At the DFT-r2SCAN level, orthorhombic SrTb2O4 (Pnma) (temp. 600 K) shows a κ_lat (a axis) of 1.6 W m⁻¹ K⁻¹, a lattice thermal conductivity along the b axis of 3.3 W m⁻¹ K⁻¹ and a lattice thermal conductivity along [001] of 1.5 W m⁻¹ K⁻¹. At the HSE06 + spin-orbit coupling level, monoclinic ZnInGeAs3 (Cm) shows an undoped electrical conductivity over relaxation time at 300 K of 0.0051 ×10¹⁸ per Ω m s, an undoped electrical conductivity over relaxation time at 600 K of 0.17 ×10¹⁸ per Ω m s and an undoped electrical conductivity over relaxation time at 900 K of 0.76 ×10¹⁸ per Ω m s. At the HSE06 + spin-orbit coupling level, p-type transport in rhombohedral Al6C3N2 (R-3m) shows a (PF/τ)_max (300 K) of 11 ×10¹⁰ W/(m K² s), a (PF/τ)_max (600 K) of 21 ×10¹⁰ W/(m K² s) and a (PF/τ)_max (900 K) of 31 ×10¹⁰ W/(m K² s). At the DFT-r2SCAN level, barium chlorovanadate apatite shows a 1D u_rms(Ba) at 0 K of 0.039 Å, a 1D u_rms(V) at 0 K of 0.040 Å, a 1D u_rms(O) at 0 K of 0.066 Å and a 1D u_rms(Cl) at 0 K of 0.061 Å. According to DFT-r2SCAN, trigonal Ba2CuZnO2Se2 (P3m1) has a u_rms of O along c at 298 K of 0.116 Å, a root mean square atomic displacement (O, ⊥ c, 298 K) of 0.114 Å, a u_rms of Se along c at 298 K of 0.112 Å and a root mean square atomic displacement (Se, ⊥ c, 298 K) of 0.100 Å. According to r²SCAN+rVV10, orthorhombic La2OSe2 (Pnma) (temp. 600 K) has a κ_lat (a axis) of 0.58 W m⁻¹ K⁻¹, a lattice thermal conductivity along the b axis of 1.9 W m⁻¹ K⁻¹ and a lattice thermal conductivity along [001] of 1.2 W m⁻¹ K⁻¹. At the r²SCAN+rVV10 level, orthorhombic Cu3NbTe2Se2 (Cmm2) shows a 1D u_rms(Cu) at 298 K of 0.116 Å, a 1D u_rms(Nb) at 298 K of 0.081 Å, a 1D u_rms(Te) at 298 K of 0.100 Å and a 1D u_rms(Se) at 298 K of 0.100 Å. At the r²SCAN+U level, BaCaFe4O8 (P-31m) shows an average on-site force constant of Ba of 64 N/m, an average on-site force constant of Ca of 130 N/m, an average on-site force constant of Fe of 350 N/m and an average on-site force constant of O of 201 N/m. At the DFT-r2SCAN level, Li3NbO4 (I-43m) (remark: signs depend on the cell's orientation) shows an ionic contribution to the electro-optic coefficient r41 of -0.89 pm/V. According to DFT-r2SCAN, cubic In3GaP4 (P-43m) has a strongest infrared line wavenumber of 308 cm-1, a highest infrared intensity among the vibrational modes of 2581 km/mol, a sum of IR intensities of 3082 km/mol and a largest ωLO among the polar modes of 352 cm-1. According to DFT-r2SCAN, olivine-type Mn2SiS4 (Pnma) (temp. 600 K) has a median mean free path of heat-carrying phonons of 15 nm, a thermal-conductivity-weighted median phonon group velocity of 2.9 km s⁻¹ and a median lifetime of heat-carrying phonons of 4.6 ps. At the HSE06 + spin-orbit coupling level, electron carriers in alpha-hafnium oxide phosphate (C2/m) shows a Seebeck coefficient (1e+18 cm⁻³ doping, 300 K) of -634 μV K⁻¹, a Seebeck coefficient (1e+19 cm⁻³ doping, 300 K) of -435 μV K⁻¹, a Seebeck coefficient (1e+20 cm⁻³ doping, 300 K) of -239 μV K⁻¹ and a Seebeck coefficient (1e+21 cm⁻³ doping, 300 K) of -56 μV K⁻¹.